Simulation summary

When a Ga atom (bonded to 4 O; 3.94 Å from the defect) at an O vacancy holding two H (charge 0; as two H on metals; the missing O was bonded to 4 In; nearest metals In at 2.1 Å, In at 2.3 Å, In at 2.3 Å, In at 2.5 Å and Zn at 3.5 Å) in InGaZnO4 (amorphous, low density, 5.53 g/cm³) is calculated with DFT-r2SCAN (remark: such values missed their lab check; a learned potential made the glass; the structure isn't a minimum in HSE06), the quadrupole coupling C_Q of ⁷¹Ga is -11.9 MHz and the field-gradient asymmetry η is 0.78.